densified amorphous SiO2 network, one Xe atom by r2SCAN on r2SCAN+rVV10 geometries (remark: not checked against measurements; the glass is a bond-switching model) → median activation energy of permeability for 5 model cells (peak of the lowest-barrier path across the glass, gas-phase reference) 4.95 eV, median migration energy Em of 5 model cells (deepest site to the peak of the lowest-barrier path across the glass) 3.91 eV